Computed values

trigonal ZnSnSe (#156) was studied in LDA, where its density of states within about 0.2 eV of the Fermi level equals 0.335 states/eV per atom, its mean Fermi velocity equals 8.623 10⁵ m/s, its shear modulus (Hill average) equals 29.64 GPa, its Young's modulus (Hill average) equals 76.87 GPa, its elastic constant C11 equals 102.8 GPa and its elastic constant C12 equals 31.69 GPa.
Within r2SCAN, tetragonal TaIr2Cu (#139) (-1.6% (001) biaxial strain) is found to have a density of states within about 0.2 eV of the Fermi level of 0.511 states/eV per atom, a mean Fermi velocity of 5.670 10⁵ m/s, an energy relative to the unstrained cell of 5.460 meV/atom and a mean in-plane stress, positive in tension of -3.855 GPa.
hexagonal TiAgIn (#194) was studied in PBEsol, where its density of states within about 0.2 eV of the Fermi level equals 0.943 states/eV per atom, its shear modulus (Hill average) equals 49.72 GPa, its Young's modulus (Hill average) equals 129.9 GPa, its elastic constant C11 equals 198.9 GPa, its elastic constant C12 equals 100.9 GPa and its elastic constant C13 equals 57.97 GPa.
TaMoRuPt (Ama2) was studied in r2SCAN+SOC, where its density of states within about 0.2 eV of the Fermi level equals 0.861 states/eV per atom.
Within HSE06, tetragonal BaLaRu2Ge2 (#99) is found to have a density of states within about 0.2 eV of the Fermi level of 0.523 states/eV per atom, a shear modulus (Hill average) of 30.27 GPa, a Young's modulus (Hill average) of 72.56 GPa, an elastic constant C11 of 152.3 GPa, an elastic constant C12 of 49.02 GPa and an elastic constant C13 of 17.59 GPa.
Within r2SCAN, cubic V6GaSb (#200) is found to have a density of states within about 0.2 eV of the Fermi level of 1.473 states/eV per atom.
orthorhombic TaTiZn4 (#47) (in the unit cell of ZrTiZn4) was studied in PBEsol, where its density of states within about 0.2 eV of the Fermi level equals 0.663 states/eV per atom, its Drude plasma energy (mean over directions) equals 3.088 eV and its resistivity times mean free path, ρλ (mean over directions) equals 16.63 10⁻¹⁶ Ω m².
Ru4RhAl5 (P4/mmm) was studied in r2SCAN, where its density of states within about 0.2 eV of the Fermi level equals 0.624 states/eV per atom.
SrMgAg5 (I-4m2) (-0.75% uniaxial strain along [001]) was studied in PBEsol, where its density of states within about 0.2 eV of the Fermi level equals 0.392 states/eV per atom, its energy relative to the unstrained cell equals 0.350 meV/atom and its uniaxial stress, positive in tension equals -0.785 GPa.
cubic ScPtPdIn (#216) (-3.6% biaxial strain in (111), no Poisson relaxation) was studied in PBEsol, where its density of states within about 0.2 eV of the Fermi level equals 0.449 states/eV per atom, its mean Fermi velocity equals 6.680 10⁵ m/s, its energy relative to the unstrained cell equals 54.53 meV/atom and its mean in-plane stress, positive in tension equals -15.60 GPa.
tetragonal TiTa2Sb (#131) was studied in r2SCAN, where its density of states within about 0.2 eV of the Fermi level equals 1.045 states/eV per atom.
Within PBEsol, AgInSe2 (R-3m) (+0.75% uniaxial strain along [1-100]) is found to have a density of states within about 0.2 eV of the Fermi level of 0.372 states/eV per atom, a mean Fermi velocity of 4.675 10⁵ m/s, an energy relative to the unstrained cell of 0.249 meV/atom and a uniaxial stress, positive in tension of 0.518 GPa.
Within HSE03, rhombohedral Au2In2CuSb (#160) is found to have a density of states within about 0.2 eV of the Fermi level of 0.323 states/eV per atom.
orthorhombic Zr2VSi2Ge (#65) was studied in LDA, where its density of states within about 0.2 eV of the Fermi level equals 0.895 states/eV per atom, its spin polarisation near the Fermi level equals 1.84 % and its largest spin moment on one atom equals 0.257 μB.
Nb3Co2Cu (P-3m1) was studied in r2SCAN+rVV10, where its density of states within about 0.2 eV of the Fermi level equals 0.805 states/eV per atom.
Within HISS, tetragonal SrPdRuGe2 (#119) is found to have a density of states within about 0.2 eV of the Fermi level of 0.213 states/eV per atom.
MoCo5 (Cmmm) was studied in PBEsol, where its density of states within about 0.2 eV of the Fermi level equals 1.297 states/eV per atom, its spin polarisation near the Fermi level equals -23.65 %, its shear modulus (Hill average) equals 127.7 GPa, its Young's modulus (Hill average) equals 326.1 GPa, its largest spin moment on one atom equals 1.143 μB and its Poisson's ratio (Hill average) equals 0.277.
Within r2SCAN, rhombohedral MnCo4Ga3 (#166) (-2.4% (0001) biaxial strain) is found to have a density of states within about 0.2 eV of the Fermi level of 0.518 states/eV per atom, a spin polarisation near the Fermi level of 33.67 %, a largest spin moment on one atom of 3.266 μB, an energy relative to the unstrained cell of 17.50 meV/atom and a mean in-plane stress, positive in tension of -10.30 GPa.
Ni2Ga2Sn (P-3m1) (-4.5% biaxial strain in the (0001) plane) was studied in r2SCAN+SOC, where its density of states within about 0.2 eV of the Fermi level equals 0.272 states/eV per atom, its energy relative to the unstrained cell equals 42.96 meV/atom and its mean in-plane stress, positive in tension equals -10.15 GPa.
tetragonal MgMnCo2 (#123) (-1.5% (001) biaxial strain) was studied in TM, where its density of states within about 0.2 eV of the Fermi level equals 0.729 states/eV per atom, its mean Fermi velocity equals 2.402 10⁵ m/s, its spin polarisation near the Fermi level equals 47.66 %, its largest spin moment on one atom equals 2.082 μB, its energy relative to the unstrained cell equals 3.039 meV/atom and its mean in-plane stress, positive in tension equals -3.393 GPa.
tetragonal Ti4ZrN4 (#87) (-1.5% (001) biaxial strain) was studied in PBEsol, where its density of states within about 0.2 eV of the Fermi level equals 0.473 states/eV per atom, its energy relative to the unstrained cell equals 8.362 meV/atom and its mean in-plane stress, positive in tension equals -8.451 GPa.
Within r2SCAN+rVV10, hexagonal BaTlS6I (#187) (remark: doubtful) is found to have a density of states within about 0.2 eV of the Fermi level of 0.288 states/eV per atom.
Within revTPSS, hexagonal TiWGe (#189) is found to have a density of states within about 0.2 eV of the Fermi level of 0.832 states/eV per atom.
PtMnTe4 (P2/m) was studied in HSE06 (remark: not the ground state), where its density of states within about 0.2 eV of the Fermi level equals 0.308 states/eV per atom, its spin polarisation near the Fermi level equals 56.12 % and its largest spin moment on one atom equals 4.160 μB.
Cu2HgGeSe2Te2 (Fmm2) (-0.8% biaxial strain in the (010) plane) was studied in LDA, where its density of states within about 0.2 eV of the Fermi level equals 0.092 states/eV per atom, its energy relative to the unstrained cell equals 1.050 meV/atom and its mean in-plane stress, positive in tension equals -0.875 GPa.
SrRu2GeAs (I4mm) (+2% biaxial strain in the (001) plane) was studied in PBEsol, where its density of states within about 0.2 eV of the Fermi level equals 0.478 states/eV per atom, its energy relative to the unstrained cell equals 10.69 meV/atom and its mean in-plane stress, positive in tension equals 4.586 GPa.
orthorhombic LaYAg2 (#38) was studied in r2SCAN, where its density of states within about 0.2 eV of the Fermi level equals 0.907 states/eV per atom, its mean Fermi velocity equals 2.886 10⁵ m/s, its Drude plasma energy (mean over directions) equals 3.204 eV and its resistivity times mean free path, ρλ (mean over directions) equals 17.39 10⁻¹⁶ Ω m².
Within LDA+SOC, orthorhombic Ta2NbWRu2 (#65) is found to have a density of states within about 0.2 eV of the Fermi level of 0.763 states/eV per atom.
Within r2SCAN, MgSnNi2 (Fm-3m) is found to have a density of states within about 0.2 eV of the Fermi level of 0.488 states/eV per atom, a mean Fermi velocity of 6.611 10⁵ m/s, a Drude plasma energy (mean over directions) of 6.546 eV and a resistivity times mean free path, ρλ (mean over directions) of 8.176 10⁻¹⁶ Ω m².
Bi2In2S (R-3m) was studied in vdW-DF2, where its density of states within about 0.2 eV of the Fermi level equals 0.577 states/eV per atom.
hexagonal Ti4AlO2S (#187) was studied in r2SCAN, where its density of states within about 0.2 eV of the Fermi level equals 0.582 states/eV per atom.
Within HSE06, orthorhombic AuCu2Ag (#47) (remark: doubtful: the k-mesh, or the interpolation on it, may be too coarse) is found to have a density of states within about 0.2 eV of the Fermi level of 0.241 states/eV per atom and a mean Fermi velocity of 11.56 10⁵ m/s.